With band alignment (HSE06, as a correction to r2SCAN+rVV10), we obtain for a (310) slab of CdCuGaS3 [C222_1] (against: water) an energy difference E_C − E(H⁺/H₂) at pH 7 (HSE06, vacuum scale) of 0.00 eV, an OER driving force of photogenerated holes at pH 7 from HSE06 of 0.70 eV and a lesser of the H₂ and O₂ evolution margins in neutral water at the lowest-energy facet with the HSE06 hybrid functional of 0.00 eV.
Calculations on a (20-1) slab of Cu2Ga2S3Te [C2] with band alignment (HSE06, as a correction to r2SCAN+rVV10) yield an energy difference E_C − E(H⁺/H₂) at pH 7 (HSE06, vacuum scale) of 0.09 eV, an OER driving force of photogenerated holes at pH 7 from HSE06 of 0.48 eV and a lesser of the H₂ and O₂ evolution margins in neutral water at the lowest-energy facet with the HSE06 hybrid functional of 0.09 eV.
Calculations on the (0001) surface of DyHCl2 [P63/mmc] with band alignment (HSE06, as a correction to r2SCAN+rVV10) yield an energy difference E_C − E(H⁺/H₂) at pH 7 (HSE06, vacuum scale) of 1.57 eV, an OER driving force of photogenerated holes at pH 7 from HSE06 of 2.58 eV and a lesser of the H₂ and O₂ evolution margins in neutral water at the lowest-energy facet with the HSE06 hybrid functional of 1.57 eV.
Calculations on a (0001) slab of Br2HLa [P6_3/mmc] with band alignment (HSE06, as a correction to r2SCAN+rVV10) yield an energy difference E_C − E(H⁺/H₂) at pH 7 (HSE06, vacuum scale) of 1.24 eV, an OER driving force of photogenerated holes at pH 7 from HSE06 of 2.43 eV and a lesser of the H₂ and O₂ evolution margins in neutral water at the lowest-energy facet with the HSE06 hybrid functional of 1.24 eV.
Calculations on the (010) surface of Cd3Te2Se [Cc] with band alignment (HSE06, as a correction to r2SCAN+rVV10) yield an energy difference E_C − E(H⁺/H₂) at pH 7 (HSE06, vacuum scale) of -0.23 eV, an OER driving force of photogenerated holes at pH 7 from HSE06 of 0.55 eV and a lesser of the H₂ and O₂ evolution margins in neutral water at the lowest-energy facet with the HSE06 hybrid functional of -0.23 eV.
Calculations on a (1110) slab of Be4CdTe5 [I-4m2] with band alignment (HSE06, as a correction to r2SCAN+rVV10) yield an energy difference E_C − E(H⁺/H₂) at pH 7 (HSE06, vacuum scale) of 1.03 eV, an OER driving force of photogenerated holes at pH 7 from HSE06 of 0.06 eV and a lesser of the H₂ and O₂ evolution margins in neutral water at the lowest-energy facet with the HSE06 hybrid functional of 0.06 eV.
Calculations on a (001) slab of Cu2MgSnTe4 [I-42m] with band alignment (HSE06, as a correction to r2SCAN+rVV10) yield an energy difference E_C − E(H⁺/H₂) at pH 7 (HSE06, vacuum scale) of -0.15 eV, an OER driving force of photogenerated holes at pH 7 from HSE06 of -0.14 eV and a lesser of the H₂ and O₂ evolution margins in neutral water at the lowest-energy facet with the HSE06 hybrid functional of -0.15 eV.
With band alignment (HSE06, as a correction to r2SCAN+rVV10), we obtain for a (001) slab of O8Sn3Ti [Immm] an energy difference E_C − E(H⁺/H₂) at pH 7 (HSE06, vacuum scale) of -0.69 eV, an OER driving force of photogenerated holes at pH 7 from HSE06 of 3.39 eV and a lesser of the H₂ and O₂ evolution margins in neutral water at the lowest-energy facet with the HSE06 hybrid functional of -0.69 eV.